Calculated properties

DFT (LDA) run on LiMgAuSn [F-43m] finished: formation energy per atom = -0.48 eV/atom
DFT-PBEsol run on Cd6P3As [R-3m] finished: formation energy per atom = 0.14 eV/atom
DFT (LDA) run on Ga2Al2Sb3As [Cm] (remark: doubtful: it includes the strain energy of another functional's geometry) finished: formation energy per atom = -0.17 eV/atom
r2SCAN+rVV10 run on SrAl2HfO6 [P4/mmm] finished: formation energy per atom = -3.28 eV/atom
WC run on trigonal titanium niobium chromium nitride (Ti2Nb3CrN6) [P3m1] (remark: doubtful: it includes the strain energy of another functional's geometry) finished: formation energy per atom = -1.58 eV/atom
DFT-PBEsol run on NaLaRu2O6 [Fm-3m] (remark: doubtful: it includes the strain energy of another functional's geometry) finished: formation energy per atom = -1.68 eV/atom
MACE-MPA-0 (machine-learned potential) run on tetragonal intermetallic AuAgMg2 [P4/mmm] finished: formation energy per atom = -0.44 eV/atom
MACE-MPA-0 (machine-learned potential) run on tetragonal titanium molybdenum carbide (TiMoC2) [P4/mmm] finished: formation energy per atom = -0.44 eV/atom